First-principles data

Si0.5Ge0.5(100)-(2×1), with one F on each dimer atom, etch step (*Ge)2(*GeF)SiF + F(g) → (*Ge)(*GeF)SiF2 + *Ge• (F• breaking the Si-Ge back bond, from the Si side), at a site where one Si atom starts bonded to F at 1.59, Ge at 2.38, Ge at 2.39, Ge at 2.46 Å, 1.22 nm² cell
functional: r²SCAN+rVV10
remark: its electronic state is in doubt; one random arrangement of the alloy
equilibrium length of the newly formed Si-F bond in the optimized product structure: 1.58 Å